Calculated properties

DFT (r2SCAN) predicts that the (100) surface of CsLiCdTe2 (I-4m2) (11.5 Å film) has a surface formation energy of 0.40 J m-2. DFT (LDA) gives the (110) surface plane of tetragonal Ga1 Ir2 W1 (P4/mmm) (film 8.0 angstroms in thickness) (remark: doubtful: it includes the strain energy of another functional's geometry) a surface formation energy of 3.19 J m-2. PET-MAD-S 1.6 (machine-learned potential) gives the (110) surface plane of tetragonal Cu1 Nb2 Ti1 (P4mm) (film 4.6 angstroms in thickness) a surface formation energy of 2.12 J m-2. DFT-PBEsol gives the (110) surface plane of tetragonal Al4 Ir1 Ni2 Rh1 (P4/mmm) (film 8.3 angstroms in thickness) a surface formation energy of 1.89 J m-2.